{"compound": "c-AsB", "system": "He_i diffusion, path: the lowest for long-range travel, charge 0", "method": "r²SCAN", "remark": "not checked against measurements", "migration barrier at a hydrostatic volumetric strain of -1.5% [eV]": 1.296, "migration barrier at a hydrostatic volumetric strain of +1.5% [eV]": 1.238, "E_m at -2% biaxial (001) in-plane strain, most favourable orientation [eV]": 1.321, "E_m at +2% biaxial (001) in-plane strain, most favourable orientation [eV]": 1.202, "lowest migration barrier over all orientations with uniaxial stress along [110] giving -1% strain [eV]": 1.247, "lowest migration barrier over all orientations with uniaxial stress along [110] giving +1% strain [eV]": 1.219}